amorphous MoO3 with an OH density of 4.1 nm⁻², as a model of native Mo oxide, reaction O-H* + MoO2Cl2 → O-MoO2Cl* + HCl at a full inhibitor layer of butylphosphonic acid (bound by BuPO3H2 + OH* → PC4H10O3* + H2O; 3.4 per nm²), less one molecule per cell,, surface cell area 1.46 nm² | rev-vdW-DF2//r2SCAN+rVV10 (remark: not checked against measurements; one patch of a glass that a learned potential made; the reference layer relaxed to a lower form) | reaction energy (from the separated reactants to the separated products): 0.23 eV
fluorinated monoclinic HfO2(-111), with 18.3 F per nm², ligand transfer F* + SiCl4 → Cl* + SiFCl3, which hands Cl to a top Hf atom (originally bonded to 5 F and 3 O), 1.31 nm² cell | RPBE//r2SCAN+rVV10 (remark: not checked against measurements; other bonds change too; the product has a lower form; the starting site has a lower form; the surface is metastable, as it has a lower form) | reaction energy (from the separated reactants to the separated products): 1.12 eV | desorption energy of the gaseous product: -0.19 eV
a-SiO2 (4.1 OH/nm²), reaction [C11H19O2]* + Hf(NMe2)4 → NMe2* + [C11H19O2]Hf(NMe2)3 (Hf(NMe2)4 = tetrakis(dimethylamido)hafnium) at a full inhibitor layer of 2,2,6,6-tetramethyl-3,5-heptanedione (enol) (bound by Hthd + OH* → C11H19O2* + H2O; 1.4 per nm²), surface cell area 1.45 nm² | r2SCAN+rVV10 (remark: not checked against measurements; one patch of a glass that a learned potential made; the reference layer relaxed to a lower form; the slab has a lower form) | reaction energy (from the separated reactants to the adsorbed products): -1.19 eV | reaction energy (from the separated reactants to the separated products): -0.78 eV
the reaction C2H4* → 2 CH2* on Pt(111) | r2SCAN+rVV10//rev-vdW-DF2 (remark: not checked against measurements) | reaction energy (each species adsorbed separately): 0.52 eV